First-principles data

LDA run on NaKS [P4/nmm] finished: V/N = 26.2 A^3/atom
PET-OMAD-S (machine-learned potential) run on Mg2Cd3STe4 [Imm2] finished: formation enthalpy = -0.59 eV/atom
OFR2 run on CdHfSc2C [P4/mmm] finished: V/N = 18.2 A^3/atom
PBEsol run on GeSi5 [Imm2], under 6 GPa finished: V/N = 19.3 A^3/atom
r2SCAN run on Rh3Sb [P63/mmc] finished: V/N = 15.1 A^3/atom
rVV10 run on HgP2 [P-3m1] finished: calculated direct band gap = 0.727 eV
HSE06 run on Zn6Pd3ZrHf2 [Imm2] finished: V/N = 16.1 A^3/atom
AM05 run on IrV4 [C2/m] finished: N(E) within ~0.2 eV of EF = 0.725 states/eV per atom
rMS-RPBEl run on AlFeMn [P4/nmm] finished: magnetization M = 0.77 Bohr magnetons per atom
HSE06 run on AgMoFr2Cl6 [Fm-3m] finished: calculated VBM–CBM gap = 2.55 eV
WC run on AgLa [Pm-3m], lattice parameters set to LaIn values finished: N(E) within ~0.2 eV of EF = 1.141 states/eV per atom, average electron speed at the Fermi level = 4.180 10⁵ m/s
PBEsol run on Mg6Zn2N [Fm-3m] finished: wavenumber of the lowest-lying optical phonon at the Brillouin zone centre (negative if imaginary) = 63.75 cm^-1, λe-ph = 0.294, electronic MFP λe (T = 300 K) = 14.93 nm